InGa2AlSb4 (R3m), +2% biaxial strain in the (11-20) plane; PET-OMAD-S (machine-learned potential); E$_{strained}$ − E$_{unstrained}$ 7.092 meV/atom; mean in-plane normal stress in the tension-positive convention 1.836 GPa
In$_{3}$NPAs (P3m1, no. 156), -1.5% uniaxial deformation along [0001]; PET-OMat-S (machine-learned potential); E$_{strained}$ − E$_{unstrained}$ 1.636 meV/atom; uniaxial stress (tension positive) -1.530 GPa